Simulation summary

Calculations on *SiHF2 → *SiF2 + *H over Mo(111) with harmonic transition-state theory on r2SCAN+rVV10//rev-vdW-DF2 (remark: the same calculation in rev-vdW-DF2 missed its lab check on barriers) yield a log10 of the forward rate constant in s⁻¹ (200 °C) of 10.5, a log10 of the forward rate constant in s⁻¹ (300 °C) of 11.0, a log10 of the forward rate constant in s⁻¹ (400 °C) of 11.3 and a log10 of the backward rate constant in s⁻¹ (300 °C, per site at unit coverages) of 9.3. Calculations on wurtzite-structure ZnO with 16.7% of its cation sites occupied by Mg ((0001) film at +2% biaxial strain, one quasi-random Zn40Mg8O48 cell, uniform polarization reversal through the layered hexagonal structure) with GGA-PBEsol yield a spontaneous polarization (half the charge switched along c) of 75.6 μC/cm². Calculations on benzene adsorbed on bare NiAl(110) (coverage 1.08 per nm², intact) with r2SCAN+rVV10 yield a shortest nonbonded distance from adsorbate C to surface Al of 3.38 Å. Calculations on a P interstitial defect in beta-SiC (charge +5, no free-carrier scattering, 1e20 defects/cm³) with PBEsol (partly with r2SCAN force constants) + T-matrix and Boltzmann transport (remark: the same calculation in r2SCAN missed its lab check on dopants that give free carriers; the defect's scattering is probably a little low; may not be converged in the phonon mesh) yield a lattice thermal conductivity at 300 K (free paths limited by boundaries to 20 nm) of 24.4 W/(m K), a lattice thermal conductivity at 300 K (free paths limited by boundaries to 100 nm) of 46.0 W/(m K) and a lattice thermal conductivity at 300 K (free paths limited by boundaries to 1000 nm) of 71.4 W/(m K). Calculations on the reaction Ti(N(CH3)2)2* + H* → Ti(N(CH3)2)* + HN(CH3)2* on Si-terminated C54-TiSi2(111) with r2SCAN+rVV10//rev-vdW-DF2 (remark: the same calculation in rev-vdW-DF2 missed its lab check; the saddle is only one stage's, and another may be higher; DFT didn't follow the whole path) yield an activation barrier from the separately adsorbed reactants of 1.07 eV. With HSE, we obtain for a P interstitial defect in wurtzite BeO (P63mc) (remark: a lower state may be missing; this method missed its lab check on levels) an emission width at 300 K (electron capture at charge +1) of 1.26 eV. Calculations on the gas-phase dissociative ionization e⁻ + PH2(vinyl) → PH(vinyl) + H⁺ + 2 e⁻ with CCSD(T)//ωB97X-D3(BJ) (remark: not checked against measurements) yield a thermochemical threshold energy at 0 K of 16.84 eV. Calculations on a Mg interstitial defect in GaInZnO4 (R3m) (ordered model, charge +2) with HSE yield an on-site force constant of Mg (softest direction) of 9.5 eV/Å², an on-site force constant of Mg (intermediate direction) of 12.5 eV/Å² and an on-site force constant of Mg (stiffest direction) of 12.5 eV/Å². Calculations on a two-atom system of uncharged Sc and Kr in free space (lowest electronic state found) with scalar-relativistic r2SCAN yield a highest occupied orbital energy (3.25 Å apart) of -3.47 eV and a highest occupied orbital energy (3.5 Å apart) of -3.54 eV. With rev-vdW-DF2//r2SCAN+rVV10, we obtain for the reaction Cl(g) → Cl(surface) on Si(111), with one Cl on each top Si atom, after adsorbing 5.2 Cl per nm² (1.15 nm² cell) (remark: r2SCAN+rVV10 missed its lab check on metals; a rebuilt layer, which a real surface needn't reach) a mean reaction energy (from zero up to this coverage) of -2.48 eV. Calculations on a B interstitial defect in wurtzite CdS (P63mc) with r2SCAN+rVV10 with HSE06 band edges (remark: a lower state may be missing; an unsure finite-size correction) yield a transition level above valence band (+3/+1) of 1.28 eV and a transition level below conduction band (+3/+1) of 0.95 eV. Calculations on the initial uptake of MoOCl4 with no inhibitor on bare Cu(111) vs. a-SiO2 (4.1 OH/nm²) (precursor at 10 Pa) with transition-state theory on rev-vdW-DF2//r2SCAN+rVV10 (no better than guessing on published processes) (remark: this method missed its lab check on sticking probabilities; first steps on ideal surfaces, not a film's selectivity; one patch of a glass that a learned potential made; the slab has a lower form; this approach missed its lab check on selectivity; uptake on Cu(111) may be too high) yield a log10 of the uptake rate on Cu(111) over that on SiO2 (250 °C) of 2.3 and a log10 of the uptake rate on Cu(111) over that on SiO2 (400 °C) of 2.1.